formula, symmetry, case, method, remark, result
beta-Si3N4 (0001) with 6.0 OH and 6.0 NH groups per nm², -, "reaction O-H* + MoOF4 → O-MoOF3* + HF, 1.50 nm² surface unit cell, gas-phase pressure of 10 Pa", transition-state theory on r²SCAN+rVV10, "this method missed its lab check on sticking probabilities; from a constrained structure, not a true saddle; includes a surface proton's move; the slab has a lower form; with estimated vibrations", "log10 of the net rate per site in s⁻¹, ignoring competing reactions (150 °C) -0.9; log10 of the net rate per site in s⁻¹, ignoring competing reactions (250 °C) -0.5; log10 of the net rate per site in s⁻¹, ignoring competing reactions (350 °C) -0.4; log10 of the net rate per site in s⁻¹, ignoring competing reactions (450 °C) -0.3"
reaction Ir(chd)* + O* → Ir* + cyclo[CH(O)CHCH2CH2CHCH]* on Ir(211), -, "chd: 1,3-cyclohexadiene", rev-vdW-DF2, "this method missed its lab check; the barrier may be far too high, as the path may not begin at the reactant's lowest pose", activation barrier from the separately adsorbed reactants 3.64 eV
W(110)/Ta2N/W(110) heterostructure with bcc W and a melt-and-quench Ta2N layer of about 10 Å, -, "small samples, N = 3, lowest-energy one taken, film stack named from the bottom layer upward, close-packed directions parallel", DFT-r2SCAN, a learned potential made the glass; the film is partly ordered, net Bader charge per area of the lower W 0.9 e/nm²; net Bader charge per area of the Ta2N -0.9 e/nm²; net Bader charge per area of the upper W 0.1 e/nm²
Σ11 (110)/(-7 -7 12)[1-10] asymmetric tilt grain boundary in bcc W, -, -, RPBE, the same calculation in r2SCAN missed its lab check, grain boundary energy 2.481 J/m²
cyclo[C(CH(CH3)2)CH2CH2C(CH3)CHCH] adsorbed on Ru(10-15), -, -, detailed balance with unit sticking on rev-vdW-DF2, this method missed its lab check on binding energies, log10 of the desorption rate constant in s⁻¹ (200 °C) -15.8; log10 of the desorption rate constant in s⁻¹ (300 °C) -9.7; log10 of the desorption rate constant in s⁻¹ (400 °C) -5.4
5-atom Mn nucleus on a Cu(111) substrate, -, unreacted adsorbed state, RPBE, the same calculation in r2SCAN+rVV10 missed its lab check, energy of the heaped or upright form less the flat-lying form 0.42 eV
InAs, -, K(i), HSE06 + a hydrogenic model with r²SCAN's band mass, "a lower state may be missing; spin-orbit coupling matters here, and is left out; this method missed its lab check", transition level above valence band (+1/0) 0.43 eV; transition level below conduction band (+1/0) 0.00 eV
zinc-blende GaP, F-43m, O on P's site, r²SCAN with HSE06 band edges, such peaks were too low in GaN; this method missed its lab check on levels, emission peak if radiative (hole capture at charge 0) 0.98 eV